InTlBr6 in R-3 by HSE06 hybrid DFT → calculated minimum direct band gap 1.425 eV
monoclinic TiWSe4 in P2/m, #10 by revTPSS → density of states within about 0.2 eV of the Fermi energy 0.557 states/eV per atom
Al2Ga2N3As in P3m1, -2.4% uniaxial strain along [0001] by r2SCAN meta-GGA → volume per atom 13.3 Å³ per atom
monoclinic Fe5Si in C2/m, #12, no spin by optB86b-vdW (remark: doubtful: it includes the strain energy of another functional's geometry) → E − E_FM (reference started ferromagnetic) 103.2 meV per Fe atom